With PBEsol, we obtain for the (110) facet of Fe<sub>3</sub>Ta<sub>2</sub>La (space group P4/mmm, tetragonal) (6.4 Å film) an E<sub>surf</sub> of 2.00 J m-2.